Computed values

Y5GeSi2 (space group Cmcm, no. 63)
functional: r2SCAN+rVV10
total magnetic moment per atom: 0.00 μB per atom

AuAlSi (space group F-43m, no. 216)
functional: r2SCAN+rVV10
total magnetic moment per atom: 0.00 μB per atom

NiSi2P3 (space group Cc)
functional: r2SCAN
total magnetic moment per atom: 0.00 μB per atom

ScAlCO (space group R-3m, no. 166)
functional: optB86b-vdW
total magnetic moment per atom: 0.00 μB per atom

NaHSe (space group P21/m)
functional: r2SCAN+rVV10
total magnetic moment per atom: 0.00 μB per atom

SrAlSn (space group P63mc, no. 186)
functional: r2SCAN
total magnetic moment per atom: 0.00 μB per atom

BiAlO3 (space group Amm2, no. 38)
functional: r2SCAN
total magnetic moment per atom: 0.00 μB per atom

YNb7Zn2 (space group P4/mmm)
functional: r2SCAN
total magnetic moment per atom: 0.00 μB per atom

Li3MgPd2Ge2 (space group P3m1, no. 156)
functional: r2SCAN
total magnetic moment per atom: 0.00 μB per atom

Cd2ScAsO6 (space group R-3, no. 148)
functional: HSE06
total magnetic moment per atom: 0.00 μB per atom

BaSrZn (space group I4mm)
functional: PBE
total magnetic moment per atom: 0.00 μB per atom

NdNi4As3 (space group P4/mmm, no. 123)
functional: r2SCAN
remark: 4f moments left out
total magnetic moment per atom: 0.00 μB per atom

InBr (space group Pm-3m, no. 221)
functional: r2SCAN+rVV10
total magnetic moment per atom: 0.00 μB per atom

MgGa2Br8 (space group P-3, no. 147)
functional: r2SCAN+rVV10
total magnetic moment per atom: 0.00 μB per atom

Zr3N (space group P63/mmc, no. 194)
functional: PBEsol
total magnetic moment per atom: 0.00 μB per atom

Li2SiF6 (space group Immm)
functional: r2SCAN+rVV10
total magnetic moment per atom: 0.00 μB per atom

Sr3SnSe4 (space group R3m)
functional: r2SCAN+rVV10
total magnetic moment per atom: 0.00 μB per atom

NaMnCrBr6 (space group P312)
functional: r2SCAN+U+rVV10
total magnetic moment per atom: 0.89 μB per atom

BaAuSn3 (space group I4mm, no. 107)
functional: r2SCAN
total magnetic moment per atom: 0.00 μB per atom

Rh6CdAs4 (space group P-6m2, no. 187)
functional: r2SCAN
total magnetic moment per atom: 0.00 μB per atom

La3Ru2Ge3 (space group Cmcm)
functional: r2SCAN
total magnetic moment per atom: 0.00 μB per atom

LiGa2 (space group F-43m, no. 216)
functional: r2SCAN
total magnetic moment per atom: 0.00 μB per atom

TiIr (space group P4/mmm)
functional: r2SCAN
total magnetic moment per atom: 0.00 μB per atom

RbK2ScV2O8 (space group P-3m1)
functional: r2SCAN
total magnetic moment per atom: 0.00 μB per atom